Computed values

When SnGeO (Cmcm) is calculated with r2SCAN+rVV10, the atomic volume is 18.8 Å³/atom.
We ran r2SCAN+rVV10 on PtRh2Se5 (P-1) and found that its atomic volume is 19.2 Å³/atom.